[r²SCAN] a-Y0.7Mg0.3O1.35/GaN stack (remark: a learned potential made the glass): insulator density = 4.523 g/cm³, insulator's optical permittivity = 3.577